DFT results

With HSE, we obtain for monoclinic Cd$_2$Zn$_4$S$_2$TeSe$_3$ in C2, monoclinic a computed E$_g$ (direct) of 1.934 eV. With r2SCAN50, we obtain for half-Heusler NbIrGe (+1.5% uniaxial deformation along [111]) a computed E$_g$ (direct) of 4.400 eV. With HSE, we obtain for Sc4N2O3 in C2/m a computed E$_g$ (direct) of 3.261 eV. With DFT-LDA, we obtain for tetragonal zircon BiVO$_4$ in I4$_1$/amd, tetragonal a computed E$_g$ (direct) of 2.307 eV.